Compound, Theory, Remark, Valence offset (film less substrate) [eV], Conduction offset (film less substrate) [eV]
"F-43m AlAs(110) on I-42d AgInS2(110), fit 2", r2SCAN+rVV10 with HSE06 band edges, this method missed its lab check, 0.29, 0.81
BN (0001) (P6_3/mmc)/AgInO2 (01-12) (R-3m) heterostructure, r2SCAN+rVV10 with HSE06 band edges, -, -0.14, 3.76
CaHBr (001) (P4/nmm)/MgO (100) (Fm-3m) heterostructure, r2SCAN+rVV10 with HSE06 band edges, -, -1.22, -2.76
Cs2P3 (001) (Fmmm)/4H SiC (10-10) heterostructure, r2SCAN+rVV10 with HSE06 band edges, -, 1.70, -0.05
LaCuOSe (102) (P4/nmm)/La2SiO5 (10-1) (P2_1/c) heterostructure, r2SCAN+rVV10 with HSE06 band edges, -, 2.65, -0.97
CdSnAs2 (100) (I-42d)/MgGeAs2 (001) (I-42d) heterostructure, HSE, not checked against measurements, 0.21, -1.13
Sr4As2O (001) (I4/mmm)/InGaP2 (001) (P-4m2) [zincblende (100)] heterostructure, r2SCAN+rVV10 with HSE06 band edges, -, -0.23, -0.26
P42/nmc ZrO2(100) on Ima2 Ca2Al2O5(010), r2SCAN+rVV10 with HSE06 band edges, -, -0.49, -0.09